amorphous InGaZnO4 cooled from the melt at 270 K/ps, In atom (bonded to 6 O; 3.53 Å from the defect) at an O vacancy holding one H (charge +1; as H on metal; the missing O was bonded to 1 In, 1 Ga and 2 Zn; nearest metals Ga at 1.9 Å, Zn at 2.4 Å, Zn at 2.5 Å, In at 2.8 Å and Ga at 3.3 Å)
functional: r2SCAN
remark: such values missed their lab check, which had only other elements; a learned potential made the glass
QCC C_Q for In-115: 181 MHz
quadrupole asymmetry parameter η: 0.85